Simulation summary

1. B2 CsF: PBEsol calculated Eg^dir 6.016 eV
2. high-temperature tetragonal NbPO₅: HSE06@PBE calculated Eg^dir 5.668 eV